* VCo3 (P63/mmc), -3% biaxial strain in the (10-10) plane: MACE-MPA-0 (machine-learned potential) energy relative to the unstrained cell 29.25 meV/atom, mean in-plane stress, positive in tension -15.23 GPa
* orthorhombic CoNiRu2Si4 (No. 65), biaxially strained by +0.5% in the (010) plane: DFT (r2SCAN) energy relative to the unstrained cell 0.406 meV/atom, mean in-plane stress, positive in tension 1.172 GPa
* monoclinic NbTe4Ti2 (No. 12), biaxially strained by +2.25% in the (001) plane: PET-OMat-S (machine-learned potential) energy relative to the unstrained cell 8.241 meV/atom, mean in-plane stress, positive in tension 2.188 GPa
* orthorhombic Al5Sb3Te3 (No. 25), biaxially strained by +1.5% in the (001) plane: DFT (PBEsol) energy relative to the unstrained cell 2.799 meV/atom, mean in-plane stress, positive in tension 0.968 GPa